| compound | space group | functional | remark | ΔH_f [eV atom⁻¹] |
|---|---|---|---|---|
| CsPbInCl₆ | P312 | PBEsol | - | -1.4 |
| LiAgMn2Zr2S8 | Imm2 | BEEF-vdW | not the ground state; doubtful: it includes the strain energy of another functional's geometry | -1.1 |
| Ta₅Rh₄Pd | P4/mmm | vdW-DF3-opt2 | doubtful: it includes the strain energy of another functional's geometry | -0.4 |
| Zr3VIn2C2 | P3m1 | HSE06 | doubtful: it includes the strain energy of another functional's geometry | -0.7 |
| Ta₄Ru₅Co | C2/m | PET-OMat-S (machine-learned potential) | - | -0.3 |
| CdZnGe2O6 | C2/c | PBEsol | - | -1.6 |
| YSeF | P6₃/mmc | r2SCAN | - | -3.2 |
| Ba₂SrCaTe₄ | P2/m | vdW-DF2 | doubtful: it includes the strain energy of another functional's geometry | -1.9 |